{"compound": "zb-Ga0.75Sc0.25N:Y with Y on 2.08% of cation sites", "system": "zero stress, one Ga35Sc12YN48 special quasirandom structure (SQS)", "method": "HSE06 on r2SCAN+rVV10 geometries", "remark": "this method missed its lab check", "calculated band gap (counting any defect levels) [eV]": 3.55}
{"compound": "anatase TiO2 with 1 Ga for Ti and 1 interstitial H in 8 formula units", "system": "lowest arrangement found, stress-free, space group P1", "method": "HSE06 on r2SCAN+rVV10 geometries", "remark": "not checked against measurements", "calculated band gap [eV]": 3.66}